W3MoO12 in P4mm; PBE; cell parameter a: 5.348 Å; cell parameter along the c axis: 8.045 Å; ρ: 6.057 g/cm3; average nearest-neighbor distance ⟨dNN⟩: 1.831 Å; shortest W nearest-neighbour distance: 1.751 Å; longest W bond length in the first coordination shell: 1.916 Å
MoWCO in P3m1; PBE; min. optical phonon freq. at Γ (imag. as negative): 87.95 cm⁻¹
CaTi2S4 in P2/m; GFN1-xTB (tight binding) (remark: doubtful: it relaxed to a cell whose proportions differ from the given one's by over 8%); average volume per atom: 16 Å³/atom
W4SSe7 in P3m1; PBE+D3(BJ); average volume per atom: 20 Å³/atom
In2Ga3P2As3 in Imm2, -4.5% uniaxial strain along [001]; CHGNet 0.3.0 (machine-learned potential); E(ε) − E(0): 3.172 meV atom⁻¹; uniaxial stress σ (positive in tension): -0.823 GPa
TaW2Mo in P2/m, +2.25% biaxial strain in the (001) plane; PBEsol; average volume per atom: 16 Å³/atom
NaSn3 in Pm-3m, +2.4% uniaxial strain along [001], other dimensions held; PBEsol (remark: doubtful); average Fermi velocity: 6.903 10⁵ m/s
CsCl-type cobalt aluminide; optB88-vdW; bulk modulus K: 176 GPa; vs expt.: bulk modulus 162 GPa (CsCl type)